DFT results

Within PET-MAD-S 1.6 (machine-learned potential), In$_{2}$Al$_{3}$P$_{4}$Sb in Cm is found to have a formation energy per atom of -0.48 eV/atom.
Within MACE-MPA-0 (machine-learned potential), InAl$_{2}$B$_{2}$As$_{5}$ in P1 (P1 atomic arrangement with 63% mixed pairs) is found to have a formation energy per atom of -0.04 eV/atom.
Within r2SCAN+D3(BJ), Nb2VReS8 in Imm2, No. 44 is found to have a formation energy per atom of -1.10 eV/atom.
Mg$_{8}$TiSi$_{3}$Se$_{16}$ in Pm was studied in r2SCAN+rVV10 (remark: doubtful: it includes the strain energy of another functional's geometry), where its formation energy per atom equals -1.14 eV/atom.
Within GGA-PBEsol, Sn2Pb3Se3Te2 in R-3m is found to have a formation energy per atom of -0.42 eV/atom.
In4GeTe3 in I4/mmm was studied in MS-PBEl (remark: doubtful: it includes the strain energy of another functional's geometry), where its formation energy per atom equals -0.13 eV/atom.
Within PBEsol+D3, ordered Mg$_{0.5}$Hg$_{0.5}$Te in Pmn2$_{1}$ (remark: doubtful: it includes the strain energy of another functional's geometry) is found to have a formation energy per atom of -0.41 eV/atom.
Within r2SCAN-L, TaRhNi$_{4}$ in F$\bar{4}$3m (remark: doubtful: it includes the strain energy of another functional's geometry) is found to have a formation energy per atom of -0.28 eV/atom.
Within GGA-PBEsol, La$_{2}$NiZrO$_{6}$ in R$\bar{3}$ (remark: not the ground state) is found to have a formation energy per atom of -2.92 eV/atom.
Within LDA, W$_{2}$Ru$_{6}$SiGe$_{3}$ in I4mm (remark: doubtful: it includes the strain energy of another functional's geometry) is found to have a formation energy per atom of -0.21 eV/atom.
Y$_{2}$Sn$_{3}$ in Cmcm was studied in HSE, where its formation energy per atom equals -0.56 eV/atom.
Within r²SCAN, TaNbTi$_{4}$Mo$_{2}$ in P$\bar{4}$m2 is found to have a formation energy per atom of -0.02 eV/atom.
Within PET-OMat-S (machine-learned potential), NiAl$_{4}$ in I4/m is found to have a formation energy per atom of -0.17 eV/atom.
Hf$_{2}$CrN in P6$_{3}$/mmc was studied in r²SCAN (remark: not the ground state; doubtful), where its formation energy per atom equals -0.77 eV/atom.
Within r²SCAN, tantalum dioxide in Fm$\bar{3}$m is found to have a formation energy per atom of -2.51 eV/atom.
Within r²SCAN, V$_{3}$Al$_{2}$C$_{2}$N$_{3}$ in R3m is found to have a formation energy per atom of -0.95 eV/atom.
In$_{2}$Al$_{5}$P$_{4}$As$_{3}$ in R3m was studied in PET-MAD-S 1.6 (machine-learned potential), where its formation energy per atom equals -0.56 eV/atom.
VWTi$_{2}$C$_{4}$ in R$\bar{3}$m was studied in OFR2, where its formation energy per atom equals -0.70 eV/atom.
Within GGA-PBEsol, TaTi$_{3}$C$_{2}$Si$_{2}$ in Pmm2 is found to have a formation energy per atom of -0.36 eV/atom.
Within GGA-PBEsol, VMoP2 in P-3m1 is found to have a formation energy per atom of -0.83 eV/atom.
Within HSE, Sc4IrAg2Zn in R-3m is found to have a formation energy per atom of -0.56 eV/atom.
Within HSE, Si$_{3}$C$_{4}$ in C2/m (remark: doubtful: it includes the strain energy of another functional's geometry) is found to have a formation energy per atom of 0.14 eV/atom.
Within rev-vdW-DF2, In$_{2}$SbTe$_{3}$ in P$\bar{3}$m1 is found to have a formation energy per atom of -0.22 eV/atom.
Within GGA-PBEsol, W$_{2}$MoNi in Fm$\bar{3}$m is found to have a formation energy per atom of 0.25 eV/atom.